Simulation summary

* Cu7In [Fm-3m]: PBEsol density of states within about 0.2 eV of the Fermi level 0.250 states/eV per atom
* Li2CrBr4 [C2/m], biaxially strained by +1.6% in the (010) plane: HSE06 longest distance from Li to its first shell of neighbours 2.944 Å, strain normal to the (010) plane -1.012 %
* CaB2GeO6 [R-3]: AK13 electron effective mass 1.47 electron masses
* CrMnSb2O8 [Cmmm], [010], [100] shear strain component = +2.25%: HSEsol largest spin moment on one atom 3.763 μB